First-principles data

MoAl12 (space group Im-3), (001) surface, 11.3 Å film; GGA-PBE (remark: doubtful: it includes the strain energy of another functional's geometry); surface energy γ: 1.2 J m⁻²
ordered AlAs₀.₇₅P₀.₂₅ (space group Pm3̄m); PET-OMat-S (machine-learned potential); polycrystalline transverse sound velocity: 3.212 km s⁻¹; θD from elastic constants: 406.3 K
ordered Sn₀.₅Si₀.₅C (space group P3m1), neutral hydrogen interstitial, 32-atom supercell; GGA-PBEsol; max. displacement of host atoms: 0.201 Å
MnSiSb2 (space group P3m1); PET-OMat-S (machine-learned potential); polycrystalline shear modulus in the Voigt-Reuss-Hill approximation: 6.65 GPa; polycrystalline Young's modulus (Hill): 18.77 GPa; elastic stiffness c11: 36.41 GPa; elastic stiffness c12: 23.33 GPa; elastic stiffness c13: 40.32 GPa; elastic stiffness c33: 100.5 GPa
ordered In₀.₂Ga₀.₆Al₀.₂As (space group Cm), (010) surface, 8.3 Å thin film; GGA-PBE; surface energy γ: 0.6 J m⁻²
B2 AlRu (space group Pm3̄m), (110) surface, 4.2 Å thin film; GGA-PBEsol (remark: doubtful: it includes the strain energy of another functional's geometry); surface energy γ: 2.7 J m⁻²
VReS4, sheet; GGA-PBE; lattice parameter a: 3.126 Å; cell length b: 5.432 Å; nearest-neighbor distance averaged over all atoms: 2.355 Å; thickness d from the bottommost to the topmost atom: 3.059 Å; average distance d_avg from S to the 3 nearest atoms: 2.366 Å
CdZn5O6 (space group P3m1), In substituting for Zn (site 2 of 5), 6.67% In; GGA-PBE; lattice parameter a: 3.358 Å; lattice constant c: 16.46 Å; average nearest-neighbor distance at the 4-coordinate dopant site: 2.117 Å; volumetric strain based on volume per atom: 2.187 %
titanium(IV) oxide (space group Pnma), (001) surface, 13.6 Å thin film; GGA-PBE; EA: 4.1 eV [observed: TiO2 (phase not stated): electron affinity = 4 eV]
4H-SiC (space group P63mc), B substituting for Si (site 1 of 2), 1 in 16; PET-OMat-S+D3(BJ) (machine-learned potential); energy of substitution: 2.3 eV
Nb2AsP (space group Imm2), (010) surface, 8.4 Å film; PET-OMat-S (machine-learned potential); surface energy γ: 2.4 J m⁻²
hafnium(III) nitride (space group P6₃/mmc); GGA-PBE; density of states N(E) averaged over approximately EF ± 0.2 eV: 0.250 states/eV per atom
Fe₂CoCu (space group Pmmm); GGA-PBEsol; net spin moment: 1.7 μ_B/atom
ordered Mg₀.₂₅Cd₀.₅Zn₀.₂₅S (space group P3m1), gallium on the zinc site, site fraction 1/4; GGA-PBEsol (remark: doubtful: the moment doesn't fit the electron count, so bands are partly filled on this k-mesh); calculated largest gap near EF: 0.894 eV; calculated energy gap between occupied and unoccupied states: 0.000 eV
Cu₂CdSnTe₂S₂ (space group Fmm2); HSE (remark: doubtful: it includes the strain energy of another functional's geometry); mixing enthalpy with respect to I4̄2m Cu₂CdSnTe₄ and I4̄2m Cu₂CdSnS₄: 48.36 meV per atom
Zr₃Sn₃N₈ (space group R3̄m); PET-OMat-S (machine-learned potential); cell volume per atom: 14 Å3/atom
chalcopyrite AgInSe2 (space group I-42d), neutral In vacancy, 32-atom cell, from the pure elements; PET-OMat-S (machine-learned potential); E_f: 3.4 eV
ordered NaMgSb₀.₇₅P₀.₂₅ (space group Cm), neutral antisite antimony on the phosphorus sublattice, 48-atom supercell; revPBE; calculated largest gap near EF: 0.751 eV; calculated energy gap between occupied and unoccupied states: 0.751 eV
aluminium (space group Fm3̄m), (111) surface, 7.0 Å thin film; SevenNet-0 (machine-learned potential); surface energy γ: 0.6 J m⁻² [observed: Al (Fm-3m): mean surface energy = 0.98 J/m² (crystal-vapor)]
ScAgS₂ (space group R3m); SevenNet-0 (machine-learned potential); cell volume per atom: 21 Å3/atom
CoFe (space group P6̄m2), (112̄0) surface, 4.9 Å thin film; GGA-PBEsol (remark: doubtful); density of states N(E) averaged over approximately EF ± 0.2 eV: 2.801 states/eV per atom
TiMo3S4Se4 (space group Pmm2), neutral Mo-on-Se antisite (next to 2 Mo and 1 Ti), 24-atom cell; rev-vdW-DF2; density of states N(E) averaged over approximately EF ± 0.4 eV: 0.309 states/eV per atom
Hf2Ge (space group I4/mcm), (101) surface, 10.3 Å film; GGA-PBEsol; surface energy γ: 2.2 J m⁻²
Mg₅ZnS₂Se₃Te (space group Pm); MACE-MPA-0 (machine-learned potential); formation enthalpy: -1.1 eV/atom
Hf₂Ti₂NbN₅ (space group Imm2); GGA-PBEsol; density of states N(E) averaged over approximately EF ± 0.4 eV: 0.411 states/eV per atom
Mo2CoS4 (space group C2/m), (001) surface, 16.1 Å film; r²SCAN (remark: doubtful: it includes the strain energy of another functional's geometry); surface energy γ: 2.2 J m⁻²
TiTa₃C₃ (space group R3m), phosphorus on the carbon site (site 1 of 3), 16.7% P-doped; AM05; density of states N(E) averaged over approximately EF ± 0.4 eV: 0.396 states/eV per atom
RbK₂AuO (space group P4/mmm); HSE06@PBE; calculated energy band gap: 1.6 eV
RbTlO (space group P4/nmm), (100) surface, 10.2 Å thin film; GGA-PBE; EA: 2.7 eV
TiS2 (space group P-3m1), sheet, 3 layers; PBE+D3(BJ); work function φ: 5.8 eV
NiAs-type PtSn (space group P6₃/mmc), silver on the platinum site, 25% Ag-doped; r²SCAN; lattice parameter a: 4.181 Å; lattice constant c: 5.552 Å; average nearest-neighbor distance at the 8-coordinate dopant site: 2.864 Å; volumetric strain based on volume per atom: 3.244 %
VMoN₂ (space group P6̄m2), antimony on the molybdenum site, site fraction 1/8; optB88-vdW (remark: doubtful: the average over energy may be far from the value at the Fermi level itself, and can even change the other way); density of states N(E) averaged over approximately EF ± 0.4 eV: 0.522 states/eV per atom